We ran DFT (r2SCAN) on monoclinic Zr5Ge2(30-1) (C2/c, #15) and found that its work function is 3.6 eV.
When hexagonal CaMgPd (P-62m, #189) (NM calculation) is calculated with DFT (r2SCAN), the formation energy is -0.6 eV/atom.
We ran DFT-PBEsol on L10 PtZn(102) (P4/mmm, #123) and found that its work function is 4.8 eV.
When Hf2Zr3TaC3N3 (P2/m) is calculated with DFT (r2SCAN), the magnetic moment is 0.0 μB/atom.
We ran DFT (r2SCAN) on monoclinic Ca2Mg3ZnAs2P2 (Pm, #6) and found that its magnetic moment is 0.0 μB/atom.
We ran r2SCAN+D4 on ThHf2S6 (P-31m) and found that its magnetic moment is 0.0 μB/atom.
When tetragonal K2SrNi4Ge4 (I4/mmm, #139) is calculated with hybrid DFT (HSE06), the computed band gap is 0.0 eV.
When Cs3SeS4 (P1) is calculated with r2SCAN+rVV10, the density is 3.64 g/cm³, the energy above competing phases is 31 meV/atom and the cohesive energy is 3.10 eV/atom.
When tetragonal Ba2O (P4/nmm, #129) is calculated with r2SCAN+rVV10, the density is 3.94 g/cm³, the energy above competing phases is 52 meV/atom, the cohesive energy is 4.27 eV/atom and the states at Fermi level is 0.36 per eV per atom.
We ran r2SCAN+rVV10 on orthorhombic CaEu2As4 (Fdd2, #43) and found that its computed band gap is 0.0 eV.
When tetragonal TaAl2Ge (I4/mmm, #139) is calculated with DFT (r2SCAN), the volume is 16 Å³/atom.
We ran hybrid DFT (HSE06) on beta-AgAlO2 and found that its computed least direct gap is 2.60 eV, its computed band gap with spin-orbit coupling is 2.34 eV, its density is 5.39 g/cm³ and its energy above competing phases is 43 meV/atom. Experimentally, it has a band gap of 2.95 eV (orthorhombic β).